rev-vdW-DF2 gives orthorhombic TlAgAlF5 [Imm2, orthorhombic] a crystal density of 4.922 g/cm^3, an average distance from each atom to its closest neighbor of 1.967 Å, an average distance between Tl and its 4 nearest neighbours of 2.661 Å and an average distance between Ag and its 4 nearest neighbours of 2.447 Å.
DFT-r2SCAN predicts that orthorhombic MoWSi6C8 [Amm2, orthorhombic] has a crystal density of 5.041 g/cm^3, an average distance from each atom to its closest neighbor of 1.917 Å, a cell parameter a of 6.338 Å, a b of 6.337 Å, a c of 8.929 Å and an average distance between W and its 4 nearest neighbours of 2.023 Å.
r2SCAN+rVV10 predicts that orthorhombic CaPb3Mo2O10 [Pmm2, orthorhombic] has a crystal density of 5.978 g/cm^3, an average distance from each atom to its closest neighbor of 1.970 Å, a cell parameter a of 5.686 Å, a b of 5.890 Å, a c of 8.406 Å and an average distance between Pb and its 4 nearest neighbours of 2.379 Å.
DFT-r2SCAN predicts that tetragonal Ru2Pt2CuAgAl12 [I4mm, tetragonal] has a crystal density of 5.817 g/cm^3, an average distance from each atom to its closest neighbor of 2.513 Å, a cell parameter a of 6.020 Å, a c of 17.13 Å, an average distance between Cu and its 10 nearest neighbours of 2.606 Å and an average distance between Ag and its 10 nearest neighbours of 2.670 Å.
DFT-r2SCAN gives orthorhombic Sr2Mn4SiGe3 [Amm2, orthorhombic] a crystal density of 5.175 g/cm^3, an average distance from each atom to its closest neighbor of 2.709 Å, a cell parameter a of 6.111 Å, a b of 6.108 Å, a c of 11.02 Å and an average distance between Ge and its 4 nearest neighbours of 2.579 Å.
DFT-PBEsol gives cubic Na4Cd4AsP3 [P-43m, cubic] a crystal density of 4.545 g/cm^3, an average distance from each atom to its closest neighbor of 2.754 Å, a cell parameter a of 6.376 Å, an average distance between As and its 8 nearest neighbours of 2.787 Å and an average distance between P and its 8 nearest neighbours of 2.752 Å.
DFT-HSE06 gives orthorhombic Ba3PbMg2F12 [Amm2, orthorhombic] a crystal density of 5.576 g/cm^3, an average distance from each atom to its closest neighbor of 2.187 Å, a cell parameter a of 5.666 Å, a b of 5.664 Å, a c of 16.62 Å and an average distance between Ba and its 12 nearest neighbours of 2.877 Å.
DFT-r2SCAN predicts that monoclinic SnPbHgO2Cl2 [Cm, monoclinic] has a crystal density of 6.800 g/cm^3, an average distance from each atom to its closest neighbor of 2.402 Å, a cell parameter a of 11.97 Å, a b of 3.860 Å, a c of 8.104 Å and an angle between the a and c axes of the conventional cell of 124.8 °.
DFT-r2SCAN gives monoclinic Zr2Ta2NbFe [C2/m, monoclinic] a crystal density of 10.32 g/cm^3, an average distance from each atom to its closest neighbor of 2.744 Å, a cell parameter a of 8.774 Å, a b of 5.640 Å, a c of 5.210 Å and an angle between the a and c axes of the conventional cell of 120.1 °.
DFT-r2SCAN predicts that tetragonal Sc6IrRh3Sn2 [I4mm, tetragonal] has a crystal density of 7.430 g/cm^3, an average distance from each atom to its closest neighbor of 2.838 Å, a cell parameter a of 4.476 Å, a c of 22.49 Å, an average distance between Ir and its 13 nearest neighbours of 2.949 Å and an average distance between Rh and its 13 nearest neighbours of 2.948 Å.
DFT-r2SCAN gives HfVCo2Si2 [Pmn21] a crystal density of 8.592 g/cm^3, an average distance from each atom to its closest neighbor of 2.367 Å, a cell parameter a of 3.653 Å, a b of 6.156 Å, a c of 6.934 Å and an average distance between Hf and its 16 nearest neighbours of 2.879 Å.
DFT-PBEsol predicts that monoclinic MgZn2InGaO6 [Pm, monoclinic] has a crystal density of 5.529 g/cm^3, an average distance from each atom to its closest neighbor of 1.966 Å, a cell parameter a of 5.741 Å, a b of 3.309 Å, a c of 13.90 Å and an angle between the a and c axes of the conventional cell of 97.63 °.
DFT-r2SCAN predicts that triclinic CdHg5S2Se4 [P1, triclinic] has a crystal density of 7.303 g/cm^3, an average distance from each atom to its closest neighbor of 2.603 Å, a cell parameter a of 7.461 Å, a b of 7.465 Å, a c of 7.472 Å and an average distance between Cd and its 4 nearest neighbours of 2.612 Å.
DFT-HSE06 predicts that LuAlH6 [Fm-3m] has a crystal density of 3.247 g/cm^3, an average distance from each atom to its closest neighbor of 1.753 Å, a cell parameter a of 7.522 Å and a mean shortest distance from H to any other atom of 1.711 Å.
DFT-r2SCAN gives orthorhombic HfZrS [Imm2, orthorhombic] a crystal density of 8.422 g/cm^3, an average distance from each atom to its closest neighbor of 2.630 Å, a cell parameter a of 3.407 Å, a b of 23.63 Å, a c of 5.912 Å and an average distance between Hf and its 3 nearest neighbours of 2.630 Å.
DFT-PBEsol gives monoclinic Mg8Pd2Ag4SnSi [C2/m, monoclinic] a crystal density of 5.786 g/cm^3, an average distance from each atom to its closest neighbor of 2.751 Å, a cell parameter a of 15.55 Å, a b of 4.625 Å, a c of 7.983 Å and an angle between the a and c axes of the conventional cell of 99.99 °.
DFT-PBEsol predicts that triclinic AgSnSiAs3 [P1, triclinic] has a crystal density of 5.414 g/cm^3, an average distance from each atom to its closest neighbor of 2.425 Å, a cell parameter a of 7.053 Å, a b of 7.067 Å, a c of 7.145 Å and an average distance between Sn and its 4 nearest neighbours of 2.648 Å.
r2SCAN+D3(BJ) gives HfTiZr2Se2Te6 [P1] a crystal density of 6.417 g/cm^3, an average distance from each atom to its closest neighbor of 2.724 Å, a cell parameter a of 7.656 Å, a b of 7.683 Å, a c of 7.756 Å and an average distance between Hf and its 6 nearest neighbours of 2.830 Å.
DFT-HSE06 gives monoclinic BaSr2Te3 [C2/c, monoclinic] a crystal density of 4.861 g/cm^3, an average distance from each atom to its closest neighbor of 3.363 Å, a cell parameter a of 8.348 Å, a b of 14.47 Å, a c of 8.342 Å and an angle between the a and c axes of the conventional cell of 109.4 °.
DFT-r2SCAN predicts that orthorhombic zinc metagermanate [Ibam, orthorhombic] has a crystal density of 4.651 g/cm^3, an average distance from each atom to its closest neighbor of 1.792 Å, a cell parameter a of 9.467 Å, a b of 9.820 Å, a c of 5.715 Å and an average distance between Ge and its 4 nearest neighbours of 1.749 Å.
DFT-r2SCAN gives monoclinic YLu7C3N [Cm, monoclinic] a crystal density of 9.312 g/cm^3, an average distance from each atom to its closest neighbor of 2.394 Å, a cell parameter a of 12.06 Å, a b of 6.958 Å, a c of 7.051 Å and an angle between the a and c axes of the conventional cell of 124.7 °.
DFT-HSE06 gives tetragonal Cd4SeSTe2 [I-4, tetragonal] a crystal density of 5.461 g/cm^3, an average distance from each atom to its closest neighbor of 2.649 Å, a cell parameter a of 6.289 Å, a c of 12.55 Å, an average distance between Se and its 4 nearest neighbours of 2.671 Å and an average distance between S and its 4 nearest neighbours of 2.573 Å.
DFT-r2SCAN gives monoclinic Ga4Al3InAs4Sb4 [Cm, monoclinic] a crystal density of 4.810 g/cm^3, an average distance from each atom to its closest neighbor of 2.551 Å, a cell parameter a of 14.70 Å, a b of 8.464 Å, a c of 8.571 Å and an angle between the a and c axes of the conventional cell of 125.2 °.
DFT-r2SCAN gives Zr2NiGeSi [C2/m] a crystal density of 6.930 g/cm^3, an average distance from each atom to its closest neighbor of 2.499 Å, a cell parameter a of 9.898 Å, a b of 3.905 Å, a c of 9.610 Å and an angle between the a and c axes of the conventional cell of 118.1 °.